First-principles data

amorphous HfO2 with 6.7 OH per 100 Å² of surface, reaction HfCl4 → HfCl3* + Cl* at a full inhibitor layer of methanethiol (bound by MeSH + OH* → CH3S* + H2O; 3.3 per nm²), 1.19 nm² periodic slab, gas held at 10 Pa | transition-state theory on rev-vdW-DF2//r²SCAN+rVV10 (remark: not checked against measurements; from a constrained structure, not a true saddle; one patch of a glass that a learned potential made; the constraint may raise the top; with estimated vibrations) | log10 of the rate constant of the reaction from the adsorbed state in s⁻¹ (250 °C) 2.6
bare Cu(111) surface, reaction Ru(tmm)(CO)3 → Ru(tmm)(CO)2* + CO* (Ru(tmm)(CO)3 = tricarbonyl(trimethylenemethane)ruthenium) at a full inhibitor layer of pyridine (bound by pyridine → C5H4N* + ½ H2; 4.7 per nm²), 1.48 nm² periodic slab, gas held at 10 Pa | transition-state theory on rev-vdW-DF2//r²SCAN+rVV10 (remark: not checked against measurements; a higher saddle may lie on the way; a surface atom is drawn up, over an unknown barrier; an unconfirmed saddle; with estimated vibrations) | log10 of the rate constant of the reaction from the adsorbed state in s⁻¹ (250 °C) -13.2 | log10 of the reverse rate constant in s⁻¹ (250 °C) 6.6 | log10 of the forward rate per site in s⁻¹, ignoring the reverse reaction (250 °C) -23.5
bare W(110), reaction HfCpCl3 → Hf(C5H5)Cl2* + Cl* (HfCpCl3 = trichloro(cyclopentadienyl)hafnium) at a full inhibitor layer of butanethiol (bound by BuSH → C4H9S* + ½ H2; 6.1 per nm²), 1.48 nm² cell, gas at 10 Pa | transition-state theory on rev-vdW-DF2//r²SCAN+rVV10 (remark: not checked against measurements; from a constrained structure, not a true saddle; its electronic state is in doubt; with estimated vibrations) | log10 of the rate constant of the reaction from the adsorbed state in s⁻¹ (250 °C) -42.2
amorphous SiO2 with 4.1 OH per 100 Å² of surface, reaction O-[C6H15Si]* + HfCl4 → O-HfCl3* + [C6H15Si]Cl at a full inhibitor layer of (tert-butyl)(dimethylamino)dimethylsilane (bound by SiMe2(tBu)(NMe2) + H* → SiC6H15* + C2H7N; 2.1 per nm²), less one molecule per cell,, 1.45 nm² periodic slab, gas held at 10 Pa | transition-state theory on ωB97M-V//r²SCAN+rVV10 (remark: not checked against measurements; one patch of a glass that a learned potential made; the slab has a lower form; with estimated vibrations) | log10 of the rate constant of the reaction from the adsorbed state in s⁻¹ (250 °C) -8.7
clean TiN (100) facet, reaction Ru(EtCp)(NC4H4) → Ru(EtCp)* + NC4H4* (Ru(EtCp)(NC4H4) = (ethylcyclopentadienyl)(pyrrolyl)ruthenium) at a full inhibitor layer of acetylacetone (enol) (bound by Hacac → C5H7O2* + ½ H2; 3.4 per nm²), 1.78 nm² periodic slab, gas held at 10 Pa | transition-state theory on optB88-vdW//r²SCAN+rVV10 (remark: not checked against measurements; a surface atom is drawn up, over an unknown barrier; from a constrained structure, not a true saddle; its electronic state is in doubt; with estimated vibrations) | log10 of the rate constant of the reaction from the adsorbed state in s⁻¹ (250 °C) -49.9